Computed values

| Formula | Space group | System | Method | Result | expt. |
|---|---|---|---|---|---|
| Y<sub>2</sub>SSe<sub>2</sub> | R-3m | in the Bi<sub>2</sub>SSe<sub>2</sub> lattice | PET-OMAD-S+D3(BJ) (machine-learned potential) | wavenumber of the lowest-lying optical phonon at the Brillouin zone centre (negative if imaginary) 62.32 cm-1 | - |
| Nb2W3Mo4 | P-3m1 | +1% biaxial strain in the (0001) plane | PBEsol | wavenumber of the lowest-lying optical phonon at the Brillouin zone centre (negative if imaginary) 117.9 cm-1 | - |
| MgAl<sub>2</sub>O<sub>4</sub> spinel | Fd-3m | - | PBEsol | wavenumber of the lowest-lying optical phonon at the Brillouin zone centre (negative if imaginary) 254.3 cm-1; lattice thermal conductivity at 300 K, averaged over x, y and z 34.14 W/(m·K); isotropic average of the lattice thermal conductivity tensor at 300 K in the absence of isotopic disorder 34.54 W/(m·K) | thermal conductivity = 14.6 W/(m K) (spinel, 300 K) |
| InAlBP<sub>3</sub> | P3m1 | - | r²SCAN | wavenumber of the lowest-lying optical phonon at the Brillouin zone centre (negative if imaginary) 66.85 cm-1 | - |
| Cd<sub>4</sub>Zn<sub>3</sub>S<sub>5</sub>Te<sub>2</sub> | R3m | (0001)-plane biaxial strain: -0.5% | PBEsol | wavenumber of the lowest-lying optical phonon at the Brillouin zone centre (negative if imaginary) 16.51 cm-1 | - |
| Sr<sub>2</sub>SiGeO<sub>6</sub> | P2<sub>1</sub> | - | rigid-ion Morse (force field) | wavenumber of the lowest-lying optical phonon at the Brillouin zone centre (negative if imaginary) 32.03 cm-1 | - |
| In<sub>2</sub>BiSbS<sub>2</sub> | Cm | -3% strain along the [010] axis, no transverse cell relaxation | SevenNet-0+D3(BJ) (machine-learned potential) | wavenumber of the lowest-lying optical phonon at the Brillouin zone centre (negative if imaginary) 22.16 cm-1 | - |
| Mg<sub>2</sub>HfZrN<sub>4</sub> | P2/m | - | PET-OMat-S (machine-learned potential) | wavenumber of the lowest-lying optical phonon at the Brillouin zone centre (negative if imaginary) 102.6 cm-1 | - |
| CO<sub>2</sub> | R-3c | - | rVV10 | wavenumber of the lowest-lying optical phonon at the Brillouin zone centre (negative if imaginary) 27.50 cm-1 | - |
| Ir2Rh2Cu | Cm | at 10 GPa | PET-OMAD-S (machine-learned potential) | wavenumber of the lowest-lying optical phonon at the Brillouin zone centre (negative if imaginary) 160.1 cm-1 | - |
| KTiF<sub>5</sub> | Immm | in the KZrF<sub>5</sub> lattice | PBEsol | wavenumber of the lowest-lying optical phonon at the Brillouin zone centre (negative if imaginary) -256.6 cm-1; relative permittivity ε<sub>r</sub> (electronic contribution, averaged over directions) 2.017; long-wavelength index of refraction (isotropic average) 1.420 | - |
| ordered YTe<sub>0.5</sub>S<sub>0.5</sub> | R3m | - | PET-MAD-S 1.6 (machine-learned potential) | wavenumber of the lowest-lying optical phonon at the Brillouin zone centre (negative if imaginary) 121.5 cm-1 | - |